Within HSE06 (partly with r2SCAN force constants) + T-matrix, Fe_{Si} in 4H-SiC (4H polytype, hexagonal (h) Si site, neutral) (remark: not checked against measurements; from a small supercell, whose images affect the defect strongly) is found to have a lowest phonon scattering resonance frequency (sharp or broad) from phase-shift analysis of 7.6 THz.